First-principles data

Formula; System; Functional; Remark; per-interface interlayer cohesive energy [meV Å⁻²]
a 5-layer stack of WSe2 in AbA CaC AcA BaB AbA stacking; sites lettered from the bottom, anions in capitals; rev-vdW-DF2; "not checked against measurements; sensitive to the choice of valence shells"; 22.79